DFT results

crystal; space group; functional; G [GPa]; modulus of elasticity in tension [GPa]; Poisson's ratio ν; density [g cm⁻³]; bulk modulus under hydrostatic loading [GPa]; elastic anisotropy index Aᵁ
MnCo2ZnN; #123; DFT (r2SCAN); 87.5; 225; 0.29; 7.68; 178; 0.58